DFT results

| formula | space group | method | bulk elastic modulus [GPa] | measured |
|---|---|---|---|---|
| AlB2 | P6/mmm | r²SCAN+rVV10 | 195 | bulk modulus = 170 GPa |